* YFe4Al8 [I4/mmm, no. 139]: PBEsol electrical resistivity along the a axis at room temperature 18 μΩ cm, ρ (I ∥ c) at room temperature 36 μΩ cm
* Y2Pd4P3 [I-4m2, no. 119]: r2SCAN electrical resistivity along the a axis at room temperature 46 μΩ cm, ρ (I ∥ c) at room temperature 810 μΩ cm
* zirconium diarsenide [Pnma, no. 62]: r2SCAN electrical resistivity along the a axis at room temperature 40 μΩ cm, resistivity ρ_b at room temperature 43 μΩ cm, ρ (I ∥ c) at room temperature 130 μΩ cm
* YRu2P2 [I4/mmm, no. 139]: r2SCAN electrical resistivity along the a axis at room temperature 31 μΩ cm, ρ (I ∥ c) at room temperature 13 μΩ cm
* Ba2PtCu [R3m]: PBEsol+SOC electrical resistivity along the a axis at room temperature 43 μΩ cm, ρ (I ∥ c) at room temperature 41 μΩ cm
* ZrRh4Zn2Al [P4/mmm]: r2SCAN electrical resistivity along the a axis at room temperature 9.3 μΩ cm, ρ (I ∥ c) at room temperature 7.8 μΩ cm
* ε-zirconium(II) hydride: r2SCAN electrical resistivity along the a axis at room temperature 16 μΩ cm, ρ (I ∥ c) at room temperature 15 μΩ cm
* ErPtSn [P-62m, no. 189]: r2SCAN electrical resistivity along the a axis at room temperature 44 μΩ cm, ρ (I ∥ c) at room temperature 18 μΩ cm
* MoIr3 [P63/mmc, no. 194]: r2SCAN electrical resistivity along the a axis at room temperature 15 μΩ cm, ρ (I ∥ c) at room temperature 15 μΩ cm
* SrNi2P4 [Fddd, no. 70]: r2SCAN electrical resistivity along the a axis at room temperature 45 μΩ cm, resistivity ρ_b at room temperature 34 μΩ cm, ρ (I ∥ c) at room temperature 50 μΩ cm
* Y3RhZn2 [Cmmm, no. 65]: r2SCAN electrical resistivity along the a axis at room temperature 39 μΩ cm, resistivity ρ_b at room temperature 40 μΩ cm, ρ (I ∥ c) at room temperature 44 μΩ cm
* Th2Pd [I4/mcm, no. 140]: r2SCAN electrical resistivity along the a axis at room temperature 51 μΩ cm, ρ (I ∥ c) at room temperature 50 μΩ cm
* Hf2Al [I4/mcm]: PBEsol+SOC electrical resistivity along the a axis at room temperature 70 μΩ cm, ρ (I ∥ c) at room temperature 36 μΩ cm
* HfRh4Zn2In [P4/mmm]: PBEsol+SOC electrical resistivity along the a axis at room temperature 8.7 μΩ cm, ρ (I ∥ c) at room temperature 7.4 μΩ cm
* Ti3CuO [Cmcm, no. 63]: r2SCAN electrical resistivity along the a axis at room temperature 47 μΩ cm, resistivity ρ_b at room temperature 220 μΩ cm, ρ (I ∥ c) at room temperature 120 μΩ cm
* beta-LiSn [I41/amd, no. 141]: PBEsol+SOC electrical resistivity along the a axis at room temperature 23 μΩ cm, ρ (I ∥ c) at room temperature 22 μΩ cm; vs measured: LiSn (P2/m): resistivity = 30.1 μΩ cm (323 K, electrical conductivity)
* CaRu2P2 [I4/mmm, no. 139]: r2SCAN electrical resistivity along the a axis at room temperature 22 μΩ cm, ρ (I ∥ c) at room temperature 16 μΩ cm
* YHg3 [P63/mmc]: PBEsol+SOC electrical resistivity along the a axis at room temperature 32 μΩ cm, ρ (I ∥ c) at room temperature 34 μΩ cm
* TbCd3 [P63/mmc, no. 194]: r2SCAN electrical resistivity along the a axis at room temperature 30 μΩ cm, ρ (I ∥ c) at room temperature 25 μΩ cm
* Y2Sc2O [P4/mmm, no. 123]: r2SCAN electrical resistivity along the a axis at room temperature 67 μΩ cm, ρ (I ∥ c) at room temperature 48 μΩ cm
* Y2MgGe2 [P4/mbm, no. 127]: r2SCAN electrical resistivity along the a axis at room temperature 41 μΩ cm, ρ (I ∥ c) at room temperature 24 μΩ cm
* MgAgAu2 [I4/mmm]: r2SCAN electrical resistivity along the a axis at room temperature 4.3 μΩ cm, ρ (I ∥ c) at room temperature 4.4 μΩ cm
* PuGe3 [Pm-3m, no. 221]: PBEsol electrical resistivity along the a axis at room temperature 65 μΩ cm, resistivity ρ_b at room temperature 59 μΩ cm, ρ (I ∥ c) at room temperature 59 μΩ cm
* tantalum monoboride [Cmcm, no. 63]: r2SCAN electrical resistivity along the a axis at room temperature 12 μΩ cm, resistivity ρ_b at room temperature 8.2 μΩ cm, ρ (I ∥ c) at room temperature 7.9 μΩ cm; vs measured: resistivity = 100 μΩ cm (rhombic)